monoclinic InGa3O6 (Cm), -3% [100] uniaxial strain, lateral dimensions fixed
functional: GFN1-xTB (tight binding)
E(ε) − E(0): 5.801 meV/atom
σ (uniaxial, tension positive): -5.355 GPa